Simulation summary

Task: estimate the r²SCAN result for AgZnAl [No. 164].
Answer: magnetization M 0.00 μB/atom

Task: estimate the isotropic Eliashberg theory in PBEsol result for PtTi3N2 [No. 194].
Answer: superconducting transition temperature from isotropic Eliashberg theory 0.7 K

Q: What does r²SCAN give for Li2Pt2H3 [No. 47]?
A: The V/N is 9.1 Å³/atom.

Task: estimate the r²SCAN+rVV10 result for NbMo2Al [No. 131].
Answer: ΔHf -0.25 eV/atom

Q: What does HSE06 give for defect chalcopyrite cadmium aluminum sulfide?
A: The calculated VBM–CBM gap is 4.02 eV.
In the lab, it shows a band gap of 4.2 eV (tetragonal, approximate).

Task: estimate the r²SCAN result for TbZnSbTe [No. 156].
Answer: calculated density 6.65 g cm⁻³ and energy above the lowest-energy combination of other phases 39 meV/atom

Q: What does r²SCAN, of the electrons alone, at long wavelengths give for IO2F [C2]?
A: The refr. index is 1.883 and the birefringence is 0.335.

Q: What does r²SCAN give for BaCuScS3 [No. 63]?
A: The calculated density is 4.43 g cm⁻³, the energy above the lowest-energy combination of other phases is -75 meV/atom and the cohesive energy per atom is 5.03 eV/atom.

Q: What does a calculation of effective masses (r²SCAN on HSE06+D3's structure, without spin-orbit coupling) give for YI3 (yttrium triiodide) [No. 148] (remark: or more)?
A: The electron effective mass in the heaviest direction is 50 mₑ.

Task: estimate the r²SCAN result for K9Ca3Rh4Si4 [No. 129].
Answer: calculated density 1.78 g cm⁻³, energy above the lowest-energy combination of other phases 35 meV/atom, cohesive energy per atom 3.21 eV/atom and DOS at EF 0.57 per eV per atom

Task: estimate the r²SCAN result for SmVO4 (samarium orthovanadate) [No. 141] (temperature: 300).
Answer: lattice thermal conductivity κL in the c direction at 300 K from the phonon BTE with the r2SCAN functional 10.41 W/(m K)

Task: estimate the PBE result for Li2MgAs [F-43m].
Answer: V/N 18.0 Å³/atom

Q: What does DD-r²SCANH with spin-orbit coupling give for sulvanite Cu3NbSe4 [P-43m]?
A: The bandgap difference (lowest direct − fundamental, DD-r2SCANH) is 0.50 eV.

Task: estimate the r²SCAN+rVV10 result for KIn4Cl5 [No. 82].
Answer: calculated VBM–CBM gap 2.33 eV

Task: estimate the r²SCAN result for Sm4PdO7 [No. 12].
Answer: V/N 14.1 Å³/atom

Task: estimate the r²SCAN result for CsCl-type ZrPd.
Answer: calculated density 8.82 g cm⁻³, cohesive energy per atom 5.46 eV/atom and DOS at EF 1.088 per eV per atom

Task: estimate the an independent-particle absorption spectrum (r²SCAN+rVV10, shifted to HSE06's gap) result for HgIn2Se2 [No. 187].
Answer: 589 nm birefringence 0.305, index of refraction at 589 nm 3.12 and calculated blueshift of the optical absorption onset from the electronic band gap 0.08 eV

Q: What does PBEsol give for ScZrN2 [No. 123]?
A: The coherence length ξ of the defect-free superconductor is 1477 nm, the product λ⟨ω²⟩ of EPC constant and mean square phonon frequency is 931 meV², the superconducting gap anisotropy on the Fermi surface is 132 %, the London magnetic penetration depth of the defect-free crystal is 35 nm and the logarithmically averaged phonon energy ħω_log is 42.3 meV.

Q: What does r²SCAN+rVV10 give for RaThTe4 [No. 4]?
A: The calculated density is 7.69 g cm⁻³, the energy above the lowest-energy combination of other phases is 6 meV/atom and the cohesive energy per atom is 4.44 eV/atom.

Task: estimate the r²SCAN result for Ti36Al20N21 [P3m1].
Answer: V/N 12.8 Å³/atom

Task: estimate the HSE06 result for LiAgTe2 [Pnma].
Answer: calculated VBM–CBM gap 1.32 eV

Task: estimate the the learned potential PET-MAD result for PbIBr (lead bromoiodide) [No. 62].
Answer: energy of the lowest competing structure found relative to the crystal (both relaxed with a machine-learned potential only) -15 meV/atom

Q: What does r²SCAN give for NaZnInTe3 [No. 9]?
A: The V/N is 34.6 Å³/atom.

Q: What does PBEsol give for Li7Ba2Zn [No. 44]?
A: The V/N is 26.9 Å³/atom.

Task: estimate the HSE06, on the structure from r²SCAN result for NaTa(BO3)2 [No. 167].
Answer: ε∞ (HSE06) 3.09

Task: estimate the G0W0@r²SCAN (with r²SCAN's spin-orbit coupling added) result for InGaS3 [No. 36].
Answer: calculated min. direct gap (G0W0, incl. SOC) 3.18 eV and calculated offset of the smallest direct gap above the band gap in G0W0 with SOC 0.15 eV

Q: What does r²SCAN give for Ca2CdP2 [No. 36]?
A: The ΔHf is -1.09 eV/atom.

Q: What does r²SCAN+rVV10 give for baddeleyite titanium(IV) oxide?
A: The static dielectric constant is 26.3.
As measured, TiO2 (phase not stated) has a static permittivity of 85 (ceramic, 298 K).

Task: estimate the r²SCAN+rVV10 result for KAsF6 (potassium hexafluoroarsenate(V)) [No. 2].
Answer: magnetization M 0.00 μB/atom

Task: estimate the r²SCAN result for Li3Ba2F7 [No. 113].
Answer: maximum thickness-mode coupling k_t² for longitudinal bulk acoustic waves 0.3 %, maximum longitudinal piezoelectric strain coefficient 2.6 pC/N, maximum longitudinal piezoelectric stress coefficient 0.11 C m⁻², maximum effective transverse piezoelectric coefficient e31,f 0.13 C m⁻², maximum longitudinal piezoelectric voltage coefficient 43.6 mV m/N and maximum energy harvesting figure of merit e31,f²/ε 0.3 GPa

Task: estimate the HSE06 result for KTaSiS5 [P1].
Answer: calculated minimum direct band gap 1.96 eV and calculated energy gap including spin-orbit interaction 1.94 eV

Q: What does r²SCAN give for NaHg [No. 65]?
A: The ΔHf is -0.26 eV/atom.
Experiment gives NaHg (Cmcm) a formation enthalpy of -42.6 kJ/mol (298 K).